formula	symmetry	system	theory	remark	total magnetic moment per atom [μ_B/atom]	experiment
Co2Pt4AuCu	No. 99	-3% biaxial strain in the (110) plane	r2SCAN meta-GGA	-	0.67	-
Fe13Ge3	No. 221	+1.5% uniaxial strain along [110], other dimensions held	DFT (PBEsol)	-	1.58	-
NaNdSe2	No. 166	-	MS1	-	0.75	-
Ta2MnAu9	No. 123	-	LDA (VWN)	-	0.37	-
Pt4NiCu3	No. 123	+3% uniaxial strain along [100]	MVS	-	0.23	-
elpasolite Cs2NaTbCl6	-	-	PBEsol+U+D3(BJ)	-	0.60	-
LaFeO3	No. 167	spins up-up-down-down	HSE12s	-	0.00	LaFeO3 (orthorhombic perovskite, Pnma): saturation moment per atom 0.0088 μB (single crystal, in a saturating field, weak ferromagnetic moment of canted antiferromagnet)
FeNi3	P4/mmm	-	rVV10	not the ground state	0.11	FeNi3 (Cu3Au type, Pm-3m): saturation moment per atom 1.2 μB (ordered, approximate)
CrRh2Te4	No. 12	-3% biaxial strain in the (100) plane	DFT (PBEsol)	-	0.36	-
H4CrO2Cl2	No. 12	spins parallel	HSE06 hybrid DFT	-	0.44	-
Ta3Nb4Fe	No. 123	spins alternating (110) planes	DFT (PBEsol)	-	0.00	-
WMn2AlB4	No. 47	-	r2SCAN meta-GGA	-	0.45	-